Calculated properties

We ran r2SCAN+rVV10 on the band of the rock of CH3 bonded to N (the higher in wavenumber of 2 such; 3 modes per cell) at the reacting site before the step O-H* + O-Hf(NEtMe)3* → (O)2Hf(NEtMe)2* + HNEtMe (earlier: Hf(NEtMe)4 binds at O-H and loses NEtMe as HNEtMe) on amorphous SiO2 with 4.1 OH per nm² (1.5 nm² cell) (remark: not checked against measurements; one small patch, and a learned potential made the glass) and found that its IIR per cell (E ⊥ surface) is 19 km/mol.

We ran DFT-PBEsol on the band of the wag of SiH2 bonded to two Si (one mode per cell) at the reacting site after the step Si2H6(g) → Si2H5* + H* (at an adatom and the nearest rest atom (bare Si and bare Si)) on clean Si(111)-2×2 with adatoms (1.5 nm² cell) (remark: not checked against measurements; the product may have lower forms) and found that its IIR per cell (E ⊥ surface) is 19 km/mol.

We ran DFT-PBEsol on the band of the Mo-N stretch of N bonded to Mo and Si (mixed with the twist of NH2 bonded to two Si; Si-N stretch of N bonded to Mo and Si; one mode per cell) at the reacting site before the step N-MoF5* + N2H4 → N-MoF4(NHNH2)* + HF (earlier: MoF6 binds at N-H and loses F as HF; one surface proton had also moved) on β-Si3N4(0001) with 6.0 NH2 and 6.0 NH per nm² (1.5 nm² cell) (remark: not checked against measurements; rough, from few k-points) and found that its sum of the two in-plane components of the infrared intensity per cell is 39 km/mol.

We ran r2SCAN+rVV10 on the band of the O-H stretch of OH bonded to Hf (3 modes per cell) on hydroxylated m-HfO₂(1̄11) (2.3 terminal OH and 2.3 μ-OH per nm²) (1.3 nm² cell) (remark: not checked against measurements) and found that its IIR per cell (E ⊥ surface) is 40 km/mol.

When the band of the wag of CH2 bonded to C and N (2 modes per cell) at the reacting site after the step N-H* + Hf(NEtMe)4 → N-Hf(NEtMe)3* + HNEtMe on AlN(10-10), with one NH2 on each top Al and one H on each top N (0.9 nm² cell) is calculated with DFT-PBEsol (remark: not checked against measurements; the product may have lower forms; rough, from few k-points), the sum of the two in-plane components of the infrared intensity per cell is 32 km/mol.